DFT results

According to B2GP-PLYP-D3(BJ)//ωB97X-D3(BJ), the gas-phase ion-pair formation e⁻ + GeCl2Br2 → GeClBr2⁺ + Cl⁻ + e⁻ (remark: not checked against measurements) has a minimum energy thermochemically required for the reaction at 0 K of 8.34 eV.
At the ωB97X-D3(BJ) level, the exit-channel complex of the gas-phase HCl + Si(OCH3)(OSiH3)3 → CH3OH + SiCl(OSiH3)3 reaction (singlet; second reactant: a molecular model of a methoxy group; surface modeled: silica) shows a r(Si–Cl) for the bond made in the reaction of 2.06 angstrom and a bond order (Mayer) of the Si–Cl bond formed on going from reactants to products of 1.09.
According to a collision-limit estimate on CCSD(T)//PBE0-D3(BJ), the gas-phase reaction Cr(CO)5(py) → Cr(CO)5 + pyridine (py: pyridine) (remark: not checked against measurements) has a log₁₀ of the upper-bound high-pressure-limit rate coefficient in s⁻¹ at 200 °C of 2.4, a log₁₀ of the upper-bound high-pressure-limit rate coefficient in s⁻¹ at 300 °C of 5.4 and a log₁₀ of the upper-bound high-pressure-limit rate coefficient in s⁻¹ at 400 °C of 7.4.
According to rev-vdW-DF2, SiClF2 adsorbed on Ni/Si-terminated NiSi(010) (axes b < a < c) has a Bader net charge Q_ads of -0.42 e, a ΔΦ (after minus before adsorption) at one adsorbate per 1.16 nm² of 0.26 eV and a maximum harmonic vibrational wavenumber of the adsorbate of 883 cm⁻¹.
At the r2SCAN+rVV10//rev-vdW-DF2 level, AlBr adsorbed on the (110) facet of Al3Ta with Al as the terminating layer (remark: the same calculation in rev-vdW-DF2 missed its lab check; the surface itself rearranges; some starts fell apart, so it may be short-lived) shows a chemisorption or physisorption energy (negative if bound) of -1.87 eV and a ΔE_f (vs. Al(s), HBr(g), H2(g)) of -1.13 eV.
At the r2SCAN+rVV10 level, BCl3 adsorbed on a-SiO2 with a surface OH coverage of 4.1 per nm² (1.45 nm² periodic slab model) (remark: not checked against measurements; one patch of a glass that a learned potential made; the slab has a lower form) shows a molecular ΔE_ads (negative for binding) of -0.84 eV.
According to r2SCAN+rVV10, HfCl4 adsorbed on a full inhibitor layer of 1-hexyne (bound by BuCCH → C6H9* + ½ H2; 6.1 per nm²), less one molecule per cell, on bare (111) face of copper (1.48 nm² periodic slab model) (remark: the adsorbed precursor has a lower state, perhaps behind a barrier) has a shortest distance from the molecule's Hf to an inhibitor's H of 3.15 angstrom, a height of the precursor Hf atom above the topmost heavy atom of the undisturbed layer of 1.7 angstrom and a Q_Bader(adsorbate) of -0.07 e.
At the RPBE//rev-vdW-DF2 level, HN(CH3)2 adsorbed on Al-terminated theta-CuAl2(001) (remark: the same calculation in rev-vdW-DF2 missed its lab check) shows a chemisorption or physisorption energy (negative if bound) of -0.56 eV and a formation energy taking CH4(g), NH3(g) and H2(g) as reference states of 1.63 eV.
At the r2SCAN level, a Ga atom (bonded to 4 O; 3.61 Å from the defect) at an O vacancy (charge 0; the missing O was bonded to 1 In, 1 Ga and 1 Zn; nearest metals Ga at 1.4 Å, Zn at 2.0 Å, In at 2.0 Å, In at 3.3 Å and Zn at 3.4 Å) in amorphous In-Ga-Zn oxide (In:Ga:Zn = 2:3:1) (remark: not checked against measurements; a learned potential made the glass; with the core hole its sign may differ) shows an initial-state Ga 1s core-level shift (CLS) from the mean Ga binding energy in the defect-free film of -0.40 eV and an initial-state Ga 1s core-level binding energy shift relative to the same atom in the defect-free structure of 0.17 eV.
At the r2SCAN+rVV10 level, adsorbed Ti cluster of size n = 6 on Ti(0001) (lowest-energy geometry found, no chemical reaction with the support) (remark: this method missed its lab check; the slab's magnetism may be an artefact; a cluster changed between flat and heaped in this method) shows an E_b/n relative to isolated adatoms (positive = attractive) of 0.18 eV, a detachment energy of one atom to an isolated adatom of 0.45 eV, an E_form per atom (vs. bulk metal) of 0.49 eV, a binding energy per atom relative to free atoms (positive = bound) of 4.38 eV, a ΔE of fission into supported clusters of size 4 and 2 of 0.65 eV and a ΔE of fission into supported clusters of size 3 and 3 of 0.58 eV.
According to ωB97M-V//ωB97X-D3(BJ), gaseous Mo(C2H4)(CO)⁻ (doublet, anion of: carbonyl(ethylene)molybdenum) (remark: a ground state's spin is unsure) has an electronic energy of the sextet relative to the doublet of -0.02 eV and a ΔE_elec (quartet − doublet) of -0.01 eV.
According to rev-vdW-DF2 on r2SCAN+rVV10 geometries, single Ga atom on freestanding 1T-SnS2 monolayer with two S vacancies at nearest sites on opposite faces (remark: the same calculation in r2SCAN+rVV10 missed its lab check; may not be converged) has a transition-state energy for penetration relative to the free atom of -1.28 eV and an energy at the top of the pass-through path measured from the adatom state on the pristine monolayer of 1.13 eV.
At the r2SCAN + a Boltzmann size-effect model level, Al1 B1 W1 (No. 63) ((001) surface orientation, [100] transport direction, no grain boundaries, purely diffuse surface scattering) (remark: not checked against measurements; its bulk resistivity comes from a calculation that missed its lab check) shows a ρ_film (5 nm, 295 K) of 23.8 μΩ cm, a ρ_film (10 nm, 295 K) of 18.2 μΩ cm and a ρ_film (20 nm, 295 K) of 15.0 μΩ cm.
At the LAK + Landauer transport level, the F atom occupying a grain-boundary interstice in hcp Ru, asymmetric 70° boundary, (10 -6 -4 1)/(8 -6 -2 -9) (site ranked 11 of 79 by stability with a machine-learned interatomic potential (1 = most stable), 0.99 solute atoms/nm²) (remark: the same calculation in r2SCAN missed its lab check on pure metals' clean boundaries) shows an excess specific resistance relative to the clean boundary of 0.099 fΩ m², a resistance-area product of 0.864 fΩ m², a mean electron reflection probability for incidence from the (10 -6 -4 1) grain of 55.0 %, a mean electron reflection probability for incidence from the (8 -6 -2 -9) grain of 60.4 % and an area-normalised Landauer conductance, G/A of 0.6681 ×10¹⁵ S/m².
At the transition-state theory on rev-vdW-DF2//r2SCAN+rVV10 level, the reaction Ru(PhEt)(Et-chd) → Ru(PhEt)* + Et-chd* (Ru(PhEt)(Et-chd) = (1-ethyl-1,4-cyclohexadiene)(ethylbenzene)ruthenium) at a full inhibitor layer of bis(dimethylamino)dimethylsilane (bound by SiMe2(NMe2)2 → SiC4H12N* + C2H6N*; 1.1 per nm²) on bare TiN(100) slab (surface cell area 1.78 nm², p = 10 Pa) (remark: not checked against measurements; a spectator ligand has slipped on or left its metal; a structure isn't fully relaxed; from a constrained structure, not a true saddle; its electronic state is in doubt; with estimated vibrations) shows an activation energy for reaction out of the adsorbed state from the Arrhenius equation at 250 °C of 2.88 eV and a log10[k(250 °C)/s⁻¹] for the adsorbed precursor state reacting of -13.9.
According to r2SCAN, the tetragonal (P42/nmc) phase of HfO2 doped with Fe on 12.5% of cation sites, with 3.12% of the O sites vacant for charge compensation (fully relaxed Hf28Fe4O62 supercell, one special quasi-random structure) (remark: not checked against measurements; the tetragonal cell is distorted, and is tetragonal only on average) has a direction-averaged optical permittivity of 4.89.
At the r2SCAN level, B_i in Ir (No. 225) (lowest-energy site, B coordinated by 6 Ir) shows a nearest B–Ir separation of 2.05 angstrom and a separation of the boron atom from the closest ideal B-neighboring iridium lattice site of 1.93 angstrom.
According to rev-vdW-DF2, solid Ti2(OiPr)6Cl2 (molecular crystal, P43212, Z = 4 (primitive cell)) has a D_calc of 1.239 g cm⁻³, a lattice constant a of 11.420 Å and a lattice constant c of 21.416 Å.
According to rev-vdW-DF2, Ni(CH2CHCH2)(CH2CHCH)/Ni(111) has a nearest-neighbour distance from adsorbate Ni to surface Ni of 2.33 angstrom, a nearest surface Ni distance from adsorbate C of 1.99 angstrom, a longest intra-adsorbate Ni-C bond length of 2.10 angstrom and a longest C–C bond in the adsorbed species of 1.45 angstrom.
At the PBEsol level, the rock-salt TiN(001) / C11b MoSi2(110) junction (bottom-to-top order, 12:6 surface-cell match, maximum strain 2%, 3° twist between close-packed rows of successive crystals) (remark: the same calculation in r2SCAN missed its lab check; an idealized interface) shows an interfacial work of adhesion between the TiN underlayer and the MoSi2 overlayer of 1.39 J/m².
At the DD-RSH-CAM level, Ti_Si in 4H-SiC (site 2a, first coordination shell 4 × C, average site–C distance 1.88 Å) (remark: this method missed its lab check on levels) shows a FWHM at room temperature of the luminescence from hole capture by a centre of charge -1 of 0.50 eV.
At the HISS level, an O vacancy with added N near the interface of amorphous HfO2 on amorphous InGaZn4O7 (6.7 Å into the amorphous InGaZn4O7 from interface 1) (remark: one site in one model; not checked against measurements) shows a binding energy of N relative to a free N atom (positive if bound), charge state 0 before and after binding of 4.03 eV.
According to PBEsol on r2SCAN geometries, Ru dissolved in Si3 Ti5 (No. 193) (chemical potentials bounded by the elemental phases or spontaneous vacancy formation, competing compounds not considered) (remark: the same calculation in r2SCAN missed its lab check) has an equilibrium activation energy for diffusion by the Ti vacancy mechanism, relative to its most stable site (Ti-rich limit) of 6.11 eV and an equilibrium activation energy Q for diffusion via Ti vacancies in the Si-rich limit, measured from its lowest-energy site of 4.53 eV.
According to ωB97M-V/SMD//B3LYP-D4 with no outer waters, the aqueous conversion of [Fe(CH2O2)(OH)(H2O)4]²⁺ (octahedral, sextet, ligand bound by 1 carboxyl O, protonated at carboxyl O) to [Fe(CHO2)(H2O)5]²⁺ (octahedral, sextet, ligand bound by 1 carboxyl O) (balanced by liquid water; ligand, in any protonation state: formate) (remark: not checked against measurements) has a standard free energy change ΔG° at 25 °C of -3.5 kJ mol⁻¹.
According to PBEsol ΔSCF on r2SCAN+rVV10 geometries, a surface O atom (bonded to H and 2 Hf, and to Mo of the adsorbate; donating an H bond to O; 1.3 Å below the adsorbate-free surface's top heavy atom) beside the adsorbed product of the step N-H* + MoO2Cl2 → N-MoO2Cl* + HCl on amine-functionalized monoclinic HfO2(001) bearing 3.8 bridging NH2 and 3.8 bridging OH groups per square nanometer (coverage 0.95 × 10¹⁴ cm⁻²) (remark: its lab check passed, but had no case like this; the surface is metastable, as it has a lower form; the product may have lower forms) has an O 1s BE (vs. E_vac of the adsorbate-free surface, one-point calibration to experiment) of 536.05 eV and a XPS chemical shift of O 1s from the substrate component of 1.24 eV.
At the optB88-vdW//r2SCAN+rVV10 level, the reaction O-H* + HfCp(OMe)3 → O-Hf(C5H5)(OMe)2* + MeOH (HfCp(OMe)3 = (cyclopentadienyl)trimethoxohafnium) on a-MoO3 with 4.1 OH/nm² (Mo native oxide model) (1.46 nm² periodic slab model) (remark: not checked against measurements; one patch of a glass that a learned potential made) shows a reaction energy between isolated reactants and isolated products of -1.15 eV and an annealed-surface reaction energy, separated reactants to separated products of -1.32 eV.
According to transition-state theory on rev-vdW-DF2//r2SCAN+rVV10 (no better than guessing on published processes), the initial uptake of bis(cyclopentadienyl)ruthenium after the inhibitor butanethiol (100 Pa; a layer with a one-molecule gap in each cell wherever it stays) on bare TiN(100) versus amorphous Si3N4 with 4.3 NH2 and 4.3 NH per nm² (precursor at 10 Pa) (remark: this method missed its lab check on sticking probabilities; first steps on ideal surfaces, not a film's selectivity; one patch of a glass that a learned potential made; the limits are for a further step that takes 1 s or no time; the slab has a lower form; this approach missed its lab check on selectivity; uptake on TiN(100) may be too low) has a lower limit of log10(uptake rate on TiN(100) / uptake rate on Si3N4) at 150 °C of -23.0, a lower limit of log10(uptake rate on TiN(100) / uptake rate on Si3N4) at 250 °C of -18.7, a lower limit of log10(uptake rate on TiN(100) / uptake rate on Si3N4) at 350 °C of -15.5, an upper bound of the log10 uptake-rate ratio of TiN(100) to Si3N4 at 150 °C of -19.3, an upper bound of the log10 uptake-rate ratio of TiN(100) to Si3N4 at 250 °C of -15.5 and an upper bound of the log10 uptake-rate ratio of TiN(100) to Si3N4 at 350 °C of -12.8.
According to HSE06, wz-AlN:B,Lu with 8.33% B and 8.33% Lu as percentages of all cation sites (fully relaxed Al40B4Lu4N48 supercell, one special quasi-random structure) (remark: this method missed its lab check) has a calculated band gap (counting any defect levels) of 4.90 eV.
At the DD-r2SCAN level, v_O in N2 O1 Si2 (No. 36) (total magnetic moment 1 μB for q = +1 and 0 μB for q = 0) (remark: one charge is never the lowest (negative U)) shows a total mass-weighted distortion ΔQ (+1/0) of 3.05 amu^½ Å and a max. atomic displacement, +1/0 of 0.35 angstrom.
According to r2SCAN molecular dynamics, the Si recoil in Si (No. 227) (144-atom cell, T = 0 K, struck atom bound to 4 Si atoms, initial momentum tilted about 3° from [-1-1-1] and 69° from the direction of a bonding partner, Si atom 4.0 Å forward along the recoil axis at a lateral offset of 2.0 Å) (remark: not checked against measurements; may be too low, as the damage wasn't relaxed; from the kinematics of one head-on collision with a free atom) has a minimum incident Xe ion energy to transfer the threshold displacement energy (any surviving defect) of 17.9 eV and a threshold electron energy for any lasting knock-on damage of 119 keV.
At the B2GP-PLYP-D3(BJ)//ωB97X-D3(BJ) level, the gas-phase dissociation Al(NCO)3 → Al(NCO)2 + NCO (remark: not checked against measurements) shows a BDE(0 K) of 5.41 eV.
According to r2SCAN+rVV10, single Y atom on freestanding pristine monolayer 1T-SnS2 (in the ground-state configuration) has an atom–sheet distance, measured from the sheet's mid-plane of 0.46 angstrom, an electrons lost by Y according to Bader charge analysis of 2.00 e and a closest Y–S distance of 2.62 angstrom.